Calculated properties

According to r2SCAN+rVV10 with HSE06 band edges, Se on P's site in orthorhombic SiP [Cmc21] (site 4a at 0 0.0 0.64) (remark: further charges may be stable) has a 300 K emission peak width (FWHM) for capture of a VBM hole by the -1 charge state of 0.50 eV.
At the DFT-r2SCAN level, Ca on Ga's site next to interstitial H in wurtzite GaN [P63mc] shows a binding energy for Ca_Ga⁻¹ + Hᵢ⁺¹ ⇌ (Ca_Ga-Hᵢ)⁰ (energy cost of separating the pair) of 1.58 eV.
At the r2SCAN with HSE06 band edges level, a substitutional Zn impurity at the Cu site in Cu₂O₄W [P1̄, no. 2] (2i site at (0.22, 0.7, 0.4), under the growth conditions most favorable for the defect) shows a defect formation energy of the +1 charge state for EF at the valence band edge of 0.16 eV, a defect formation energy of the 0 charge state for EF at the valence band edge of 1.74 eV and a defect formation energy of the -1 charge state for EF at the valence band edge of 3.80 eV.
At the DFT-HSE06 level, a substitutional Cl impurity at the O site in stibioclaudetite (AsO₃Sb) (atomic position 4e: 0.02, 0.59, 0.67) (remark: further charges may be stable) shows a (+1/-1) defect level above the top of the valence band of 3.05 eV and a (+1/-1) defect level below the bottom of the conduction band of 1.45 eV.
At the DFT-HSE06 level, Au₂BaS₄Sn (010) [C222₁, no. 20] (Ba-terminated, with 2 S beneath, from the bulk band edges) shows an electron affinity of 2.1 eV.
At the DFT-HSE06 level, the (011) surface of SnGe3O8 [Immm] (ending in 2 O over SnGe, from the bulk band edges) shows a valence band maximum below the vacuum level of 9.3 eV.
According to r2SCAN+rVV10, a configurationally random alloy of Nb₀.₂₅Ta₀.₇₅S₂ [P6₃/mmc, no. 194] has a mixing energy of -1.5 meV atom⁻¹, an interaction parameter Ω of -0.024 eV per shared site, a volumetric mass density of 6.32 g cm⁻³ and a unit-cell volume increase over the Vegard value of 0.1 %.
According to DFT-r2SCAN, Al₄Co₅Ge (100) [P4/mmm, no. 123] (terminated by 5 Co, with Al₄Ge beneath) has an E_vac − EF of 4.3 eV.
According to r2SCAN with HSE06 band edges, a Li interstitial defect in 4H-Ge (in the growth regime where the defect forms most readily) has a defect formation energy of the +1 charge state for EF at the valence band edge of 0.34 eV and a defect formation energy of the 0 charge state for EF at the valence band edge of 0.90 eV.
According to r2SCAN with HSE06 band edges, Zr on Y's site in pyrochlore Y2Ge2O7 [Fd-3m] (remark: further charges may be stable) has a (+1/0) defect level above the top of the valence band of 4.50 eV and a (+1/0) defect level below the bottom of the conduction band of 0.68 eV.
At the DFT-r2SCAN level, the neutral Sr vacancy in SnSr₂ [Pnma, no. 62] (Wyckoff 4c, x = 0.15, y = 0.25, z = 0.57, strontium-rich) shows a formation energy of 2.3 eV.
At the DFT-r2SCAN level, the (101) surface of ScCu2 [I4/mmm] (ending in Sc over Cu) shows an E_vac − EF of 3.2 eV.
According to r2SCAN with HSE06 band edges, a substitutional Al impurity at the Ge site in Ga₂GeMgN₄ [I4̄2m, no. 121] (in the growth regime where the defect forms most readily) (remark: further charges may be stable) has a defect formation energy of the +1 charge state for EF at the valence band edge of 2.33 eV, a defect formation energy of the 0 charge state for EF at the valence band edge of 1.78 eV and a defect formation energy of the -1 charge state for EF at the valence band edge of 2.55 eV.
At the DFT-r2SCAN level, dilute-limit Nb incorporation in GdFeO3-type O₃RuSr (remark: it replaces Ru) shows a solution energy referenced to the solute chemical potential at saturation of -0.04 eV and a solute-induced volume change of 4.2 Å³ per solute atom.
According to r2SCAN with HSE06 band edges, a substitutional O impurity at the S site in arsenopyrite (AsFeS) has a no-phonon line energy for electron trapping by the defect in charge state +1 of 0.78 eV, a reorganization energy for electron capture by the q = +1 defect of 0.11 eV, a mean phonon energy Eph for capture of an electron by the +1 charge state of 43 meV, a lower bound to the Huang-Rhys S factor for electron capture at a centre in charge state +1 of 2.6, a classical NMP barrier (e⁻ capture, initial charge state +1) of 1.04 eV and a luminescence band maximum for radiative capture of an electron by the defect with charge +1 of 0.67 eV.
At the DFT-HSE06 level, a H interstitial defect in N₄Sr₃W [Pmn2₁, no. 31] shows a (+1/-1) defect level above the top of the valence band of 1.76 eV and a (+1/-1) defect level below the bottom of the conduction band of 1.37 eV.
According to DFT-HSE06, AgCu₂S₄Ta (101) [P4̄2m, no. 111] (terminated by half a layer of AgCu, with S beneath, from the bulk band edges) has a valence band maximum below the vacuum level of 6.0 eV.
According to r2SCAN+rVV10, Se₄TeZr [P2/m, no. 10] has an energy cost of exfoliation per unit area (ΔE_exf) of 18.1 meV/Å², an E_exf of 79 meV atom⁻¹ and a monolayer ionization energy of 5.86 eV.
At the r2SCAN with HSE06 band edges level, a substitutional Sb impurity at the Ge site in Ca₂Ge₇O₁₆ [P4̄b2, no. 117] (8i site at (0.07, 0.19, 0.49), under the growth conditions most favorable for the defect) (remark: further charges may be stable) shows a defect formation energy of the +1 charge state for EF at the valence band edge of -2.21 eV, a defect formation energy of the 0 charge state for EF at the valence band edge of 1.59 eV and a defect formation energy of the -1 charge state for EF at the valence band edge of 5.24 eV.
According to DFT-r2SCAN, a configurationally random alloy of Zr₀.₇₅Hf₀.₂₅ [P6₃/mmc, no. 194] has a mean atomic volume of 23 Å3/atom.
According to DFT-r2SCAN, NbPS (011) [Immm, no. 71] (S-terminated, with P beneath) has an outward displacement of the outermost S atoms relative to the slab centre of 0.11 Å.
At the r2SCAN with HSE06 band edges level, a Cu interstitial in hexagonal delafossite CuO₂Y (remark: further charges may be stable) shows a zero-phonon line for hole capture in charge state 0 of 2.70 eV, a lattice relaxation energy for hole capture by the 0 charge state of 0.71 eV, a ⟨ħω⟩ (h⁺ capture, initial q = 0) of 46 meV, a classical barrier height Eb for nonradiative h⁺ capture at q = 0 of 1.41 eV, a vertical emission energy for radiative hole capture by the 0 state of 1.99 eV and a 300 K emission peak width (FWHM) for capture of a VBM hole by the 0 charge state of 0.50 eV.
At the DFT-HSE06 level, P on Si's site next to interstitial H in ZrSiO4 [I41/amd] shows a binding energy for p-type limit, EF = Ev (energy cost of separating the pair) of -0.34 eV, a binding energy for EF = Ev + Eg/2 (energy cost of separating the pair) of -0.34 eV and a binding energy for neutral pair from neutral constituents (energy cost of separating the pair) of 2.89 eV.
At the DFT-HSE06 level, a complex of a substitutional Mg impurity at the Si site and a substitutional Ga impurity at the Si site in 4H-CSi (remark: at or just beyond a band edge in HSE06) shows a (+1/0) defect level above the top of the valence band of -0.02 eV and a (+1/0) defect level below the bottom of the conduction band of 3.16 eV.